crystal & symmetry & case & theory & remark & result \\
\hline
methylated amorphous SiO2 with 2.8 × 10¹⁴ Si-CH3/cm² and 1.4 × 10¹⁴ OH/cm² (SiOCH model) & - & reaction O-H* + Ru(EtCp)2 → O-Ru(EtCp)* + EtCpH (Ru(EtCp)2 = bis(ethylcyclopentadienyl)ruthenium) at a full inhibitor layer of (dimethylamino)dimethyl(3,3,3-trifluoropropyl)silane (bound by SiMe2(C2H4CF3)(NMe2) + H* → SiC5H10F3* + C2H7N; 0.7 per nm²), 1.45 nm² cell, gas at 10 Pa & transition-state theory on HSE06-D3(BJ)//r²SCAN+rVV10 & not checked against measurements; an unconfirmed saddle; includes a rearrangement of the surface; one patch of a glass that a learned potential made; the slab may have a lower form; with estimated vibrations & log10(net TOF / s⁻¹) at 150 °C, without competing reactions -25.0; log10(net TOF / s⁻¹) at 250 °C, without competing reactions -20.0; log10(net TOF / s⁻¹) at 350 °C, without competing reactions -16.9 \\
clean Si0.75Ge0.25(001)-2×1 & - & gain peak (mostly the symmetric Ge-H stretch of GeH3 bonded to Si) in the infrared difference spectrum (after less before, reacting groups only, field normal to the surface, 20 cm-1 line width) of the step GeH4(g) → GeH3* + H* (at the two atoms of one dimer (bare Si and bare Si)), 2.4 nm² cell & r²SCAN+rVV10 & the product may have lower forms & harmonic frequency 2108 1/cm \\
Pbca-HfO2 (antipolar orthorhombic polymorph) & - & stress-free & r²SCAN+rVV10 & - & computed band gap 4.90 eV \\
NH3* + I* → NH2* + HI* on Ru(0001) & - & - & RPBE//rev-vdW-DF2 & only an estimate, as no saddle converged & activation barrier with respect to the separately adsorbed reactants 2.28 eV \\
clean W(110) surface & - & reaction Mo(CO)6 → Mo(CO)5* + CO* at a full inhibitor layer of benzaldehyde (bound by benzaldehyde → C7H5O* + ½ H2; 2.0 per nm²), 1.48 nm² cell, gas at 10 Pa & transition-state theory on r²SCAN+rVV10 & not checked against measurements; from a constrained structure, not a true saddle; with estimated vibrations & Arrhenius Ea of the reaction from the adsorbed state at 250 °C 0.84 eV; log10(A / s⁻¹) for the reaction from the adsorbed state at 250 °C 13.1; decadic logarithm of the rate coefficient in s⁻¹ for reaction out of the adsorbed state at 250 °C 5.0; log10 kr (reverse reaction, kr in s⁻¹) at 250 °C -4.7; log10 of the reaction probability per surface collision at 250 °C -7.7 \\
aqueous-phase [SbF2(OH)4]− & - & octahedral, singlet & B3LYP-D4/C-PCM with no outer waters & - & length of the shortest Sb–F bond 1.981 Å; longest Sb–F bond distance 1.989 Å; shortest distance from Sb to a coordinated hydroxide oxygen 1.991 Å; d_max(Sb–OH) 2.000 Å \\
the reaction CHNH* → HCN* + H* on Si/Ti-terminated C54-TiSi2(131) (axes a < b < c) & - & - & r²SCAN+rVV10//rev-vdW-DF2 & the same calculation in rev-vdW-DF2 missed its lab check & forward barrier Ea,fwd, referenced to the adsorbed reactant 1.13 eV \\
H interstitial in 2:1:1 (In:Ga:Zn) amorphous In-Ga-Zn oxide & - & 171-atom sample no. 6 & r²SCAN & a learned potential made the glass; not checked against measurements; the RPA puts such levels lower in energy; the trap may ionise in a larger cell & trap depth below EC of the (+1/-1) level, with the energetically preferred site taken for each charge -1.13 eV \\
neutral Tc atom interacting with a neutral Pb atom in vacuum & - & lowest electronic state found, spin-unrestricted & scalar-relativistic LDA & unlike r2SCAN's & net unpaired electron count at an internuclear distance of 1.6 Å 1 \\
neutral Be atom interacting with a neutral N atom in vacuum & - & lowest electronic state found & scalar-relativistic r²SCAN & - & energy of the highest occupied orbital at an internuclear distance of 0.05 Å -2.90 eV; energy of the highest occupied orbital at an internuclear distance of 0.07 Å -2.81 eV; energy of the highest occupied orbital at an internuclear distance of 0.1 Å -2.68 eV; energy of the highest occupied orbital at an internuclear distance of 0.125 Å -2.50 eV; energy of the highest occupied orbital at an internuclear distance of 0.15 Å -2.35 eV; energy of the highest occupied orbital at an internuclear distance of 0.2 Å -2.49 eV \\
polar orthorhombic (Pca21) ZrO2 & - & (111) film at +1% biaxial strain & LDA & not checked against measurements & orientationally averaged static dielectric constant, clamped cell 25.5; ε⊥ (static, normal to the film plane, fixed strain) 25.0; mean high-frequency relative permittivity 5.50; κ along the long axis a (static, fixed strain) 21.9; ε22^S (static) 28.0; static dielectric constant parallel to the polarization axis c at constant strain 26.6 \\
homogeneous gas-phase silylation step SiCl(CH3)3 + Si2H6 → CH3SiCl(CH3)SiH3 + SiH3CH3 & - & - & ωB97X-D3(BJ) & - & entropy of activation at 298 K with respect to the free reactants (singlet channel, 1 bar standard state) -187.7 J/(mol K); zero-point energy of the singlet transition state relative to the separated reactants 14.2 kJ/mol \\
LaNiSn & Pnma, orthorhombic & r2SCAN structure, axes b < c < a & PBEsol & - & ballistic conductance per unit area across the (111) plane 0.342 ×10¹⁵ S/m² \\
AlN(0001) slab with a mixed top termination of 75% Al–NH2 and 25% Al–NH3 & - & F atom (in CHF2; bonded to C; accepting 2 H bonds from N; one of 2 alike) of reacted CF2 (turned into CHF2 (with H from the slab, on N)), coverage 1.00 per nm² & PBEsol ΔSCF on r²SCAN+rVV10 geometries & its lab check passed, but had no case like this; the slab has an unscreened polarization field; the slab's own field lowers the top's lines by roughly 0.55 eV against the substrate's; other products may be lower & F 1s binding energy (referenced to the vacuum level of the adsorbate-free surface, calibrated to one measured line) 690.36 eV \\
gas-phase Ni(CO)⁺ production via e⁻ + Ni(CO)(PF3) → Ni(CO)⁺ + PF3 + 2e⁻ & - & - & PBE0-D3(BJ)//ωB97X-D3(BJ) & not checked against measurements & minimum energy thermochemically required for the reaction at 0 K 8.97 eV \\
fcc Ir & - & rhenium-vacancy complex (Va_Ir–Re_Ir), in the lowest form on its migration path & PBEsol & a rival form or path lies close; this method missed its lab check & relaxation volume -5.0 Å³ \\